Computed values

[ωB97M-V/SMD//B3LYP-D4] the intermediate in the aqueous cleavage of the B-O bond of B(OH)2-OSi(OH)3 (a cluster model of borosilicate glass) by F⁻, 2 further explicit waters, etchant at 1 mol/L, associative path; at this point: adduct: B-O Wiberg bond order (bond to the leaving group) = 0.77, charge of the central B in Knizia's intrinsic atomic orbital scheme = 0.94 e, IAO charge on the leaving O = -0.93 e, B-F WBO (newly formed bond) = 0.68
[ωB97M-V/SMD//B3LYP-D4] first intermediate in the aqueous cleavage of the B-O bond of B(OH)F-OSi(OH)3 (a cluster model of borosilicate glass) by HF2⁻ with NH4⁺, 3 further explicit waters, etchant at 1 mol/L, its parts already together, associative path; at this point: adduct: B-O Wiberg bond order (bond to the leaving group) = 0.79, charge of the central B in Knizia's intrinsic atomic orbital scheme = 1.01 e, IAO charge on the leaving O = -0.91 e